DFT results

wurtzite-structure AlN containing 8.33 at.% calcium and 8.33 at.% zirconium relative to total cations, (0001) film at -3% biaxial strain, one quasi-random Al40Ca4Zr4N48 cell, single domain by LDA (remark: the same calculation in r2SCAN+rVV10 missed its lab check) → d33,f along the film normal 3.40 pm/V
wurtzite-structure AlN containing 8.33 at.% magnesium and 8.33 at.% hafnium relative to total cations, (0001) film at -3% biaxial strain, one quasi-random Al40Mg4Hf4N48 cell, single domain by PBEsol (remark: the same calculation in r2SCAN+rVV10 missed its lab check) → d33,f along the film normal 3.77 pm/V
Hf0.5Zr0.5O2 (polar orthorhombic Pca2₁) doped with La on 6.25% of the cation sublattice and charge-balanced by vacancies on 1.56% of O sites, (111) film at -2% biaxial strain, one quasi-random Hf15Zr15La2O63 cell, single domain, axis 1 the long one and 3 along the polarization as counted from fluorite by LDA (remark: not checked against measurements) → d33,f along the film normal -5.24 pm/V
polar orthorhombic (Pca21) ZrO2 with Ba on 6.25% of the cation sites and W on 6.25% of the cation sites, stress-free, one quasi-random Zr28Ba2W2O64 cell, single domain, axis 1 the long one and 3 along the polarization as counted from fluorite by LDA (remark: not checked against measurements; functionals disagree widely) → piezoelectric strain coefficient d33,f of a laterally clamped film, along c -8.15 pm/V
Hf0.5Zr0.5O2 (polar orthorhombic Pca2₁) doped with Gd on 6.25% of the cation sublattice and charge-balanced by vacancies on 1.56% of O sites, (111) film at +3% biaxial strain, one quasi-random Hf15Zr15Gd2O63 cell, single domain, axis 1 the long one and 3 along the polarization as counted from fluorite by r2SCAN (remark: not checked against measurements; the polar phase is strongly distorted) → d33,f along the film normal 2.29 pm/V
wurtzite-structure AlN with 8.33% of its cation sites occupied by Lu, (0001) film at 0% biaxial strain, one quasi-random Al44Lu4N48 cell, single domain by r2SCAN (remark: the same calculation in r2SCAN+rVV10 missed its lab check) → d33,f along the film normal 5.01 pm/V
polar orthorhombic (Pca21) HfO2 with Er on 6.25% of the cation sites and compensating vacancies on 1.56% of the O sites, (001) film at 0% biaxial strain, one quasi-random Hf30Er2O63 cell, single domain, axis 1 the long one and 3 along the polarization as counted from fluorite by r2SCAN (remark: not checked against measurements) → d33,f along the film normal -3.03 pm/V
wurtzite-structure ZnO with 8.33% of its cation sites occupied by Ca, (0001) film at -3% biaxial strain, one quasi-random Zn44Ca4O48 cell, single domain by PBEsol (remark: the same calculation in r2SCAN+rVV10 missed its lab check) → d33,f along the film normal 3.73 pm/V
HfO2 (polar orthorhombic Pca2₁) doped with Sr on 3.12% of the cation sublattice and charge-balanced by vacancies on 1.56% of O sites, (111) film at +2% biaxial strain, one quasi-random Hf31SrO63 cell, single domain, axis 1 the long one and 3 along the polarization as counted from fluorite by r2SCAN+rVV10 (remark: not checked against measurements) → d33,f along the film normal -1.23 pm/V
polar orthorhombic Hf0.5Zr0.5O2 (No. 29) with 3.12% of the anions replaced by N and 1.56% of the O sites vacant to balance charge, (001) film at +2% biaxial strain, one quasi-random Hf16Zr16O61N2 cell, single domain, axis 1 the long one and 3 along the polarization as counted from fluorite by r2SCAN+rVV10 (remark: not checked against measurements) → d33,f along the film normal -4.82 pm/V
HfO2 (polar orthorhombic Pca2₁) doped with La on 6.25% of the cation sublattice and charge-balanced by vacancies on 1.56% of O sites, (111) film at -1% biaxial strain, one quasi-random Hf30La2O63 cell, single domain, axis 1 the long one and 3 along the polarization as counted from fluorite by LDA (remark: not checked against measurements) → d33,f along the film normal -3.08 pm/V
wurtzite-structure GaN with 16.7% of its cation sites occupied by Y, (0001) film at -2% biaxial strain, one quasi-random Ga40Y8N48 cell, single domain by LDA (remark: the same calculation in r2SCAN+rVV10 missed its lab check) → d33,f along the film normal 2.91 pm/V